Computed values

Q: What does r2SCAN give for B5N3P2 (Imm2)?
A: The longitudinal speed of sound in a polycrystal is 13.21 km/s, the transverse speed of sound in a polycrystal is 8.575 km/s and the elastic Debye temperature is 1399 K.